Within r2SCAN+rVV10, Y3Pd2Ag3 (space group Cmcm) is found to have a density of 7.82 g/cm³, an energy above competing phases of 40 meV/atom, a cohesive energy of 4.47 eV/atom and a states at Fermi level of 0.52 per eV per atom.

Within RPBE, the (110) facet of Ni2Ir (space group Immm, No. 71) (slab: large) is found to have an adsorption energy of H by RPBE of -0.43 eV, an adsorption energy of S by RPBE of -1.67 eV and an adsorption energy of H less that of S by RPBE of 1.24 eV.

Within hybrid DFT (HSE06), GaAl2P3 (space group Cc, No. 9) is found to have a complexity factor of the holes in HSE06 of 2.9, a hole mass in HSE06, in the lightest direction of 0.61 mₑ, a hole mass in HSE06, in the heaviest direction of 0.63 mₑ, a least vertical distance from the holes' band to the next, near its edge, in HSE06 of 0.00 eV, an assured complexity factor of the holes in HSE06 of 2.9 and an assured density-of-states mass of the holes in HSE06 of 1.26 mₑ.

La3Ir2B2N3 (space group I4/mmm, No. 139) was studied in DFT (r2SCAN), where its formation energy equals -1.30 eV/atom.

Ta4C3 (space group R3m, No. 160) was studied in r2SCAN+rVV10, where its elongation of the equilibrium shape equals 1.03, its flatness of the equilibrium shape equals 1, its share of the equilibrium shape on its main form of face equals 35 %, its mean surface energy of the equilibrium shape equals 3.09 J/m², its formation energy of a 5 nm particle equals -0.381 eV per atom and its sphericity of the equilibrium shape equals 0.94.

Within r2SCAN+rVV10, PtW7Se16 (space group P1, No. 1) is found to have a bulk modulus of 48 GPa.

Within DFT (r2SCAN), Ta18HgGe11 (space group C2) is found to have a shear modulus of 92 GPa and a Young's modulus of 240 GPa.

Within r2SCAN+rVV10, CdSc2O4 (space group Fd-3m) is found to have a net magnetic moment of 0.00 μB/atom.

Within RPBE, the (221) facet of Fe5Ni3 (space group Cmmm, No. 65) is found to have a surface energy of 1.91 J/m2.

Within r2SCAN+rVV10, ZnAlBS4 (space group I-4, No. 82) is found to have a bulk modulus of 70 GPa.

CeIrSiN (space group P4/nmm, No. 129) was studied in DFT (r2SCAN), where its shear modulus equals 99 GPa and its Young's modulus equals 246 GPa.

Within DFT (r2SCAN), a neutral iridium vacancy (V_Ir) in IrS4 (space group P2_1/c, No. 14) is found to have a change of the net moment by a vacancy of 0.00 μB.

aluminum arsenate (space group Pbcn, No. 60) was studied in DFT (r2SCAN), where its shear modulus equals 177 GPa and its Young's modulus equals 430 GPa.

A neutral indium vacancy (Vac_In) in wolframite-type indium vanadate (space group P2/c, No. 13) was studied in r2SCAN+rVV10, where its change of the net moment by a vacancy equals 1 μB.

Pd6Au5As (space group Immm, No. 71) was studied in DFT (r2SCAN), where its shear modulus equals 38 GPa and its Young's modulus equals 105 GPa.

Within r2SCAN+rVV10, NbRuB (space group Pmma, No. 51) is found to have a net magnetic moment of 0.00 μB/atom.

Within r2SCAN+rVV10, Sr5Bi3O (space group I4/mcm, No. 140) is found to have a volume of 33.1 Å³/atom.

Within DFT-PBEsol, η-Zr4Pd2O is found to have a net magnetic moment of 0.00 μB/atom.

Within r2SCAN+rVV10, the (132) facet of MgZn2S3 (space group Fdd2, No. 43) is found to have a surface energy of 0.71 J/m2.

SrPd2Zn2 (space group I4/mmm) was studied in r2SCAN+rVV10, where its calculated band gap equals 0.00 eV.

strontium pyrotantalate (space group Cmcm, No. 63) was studied in HSE06 with spin-orbit coupling where it matters, over all directions, where its mean electron effective mass equals 0.96 m_e.

B2 CaPd was studied in DFT (r2SCAN), where its bulk modulus equals 61 GPa.

The (01-15) facet of Li2CuIn2 (space group R-3m, No. 166) was studied in DFT (r2SCAN), where its work function equals 4.03 eV.

Within DFT (r2SCAN), LaIrO4 (space group P21/c) is found to have a shear modulus of 34 GPa and a Young's modulus of 86 GPa.